First-principles data

## ZrTaTe4 (P-3m1), -1.5% uniaxial strain along [11-20]
PBE results
D(E) averaged from about 0.2 eV below to about 0.2 eV above E$_F$: 0.550 states/eV per atom

## Hg2TeS (R-3m)
PBEsol results
D(E) averaged from about 0.2 eV below to about 0.2 eV above E$_F$: 0.527 states/eV per atom
mean Fermi speed: 6.064 10⁵ m/s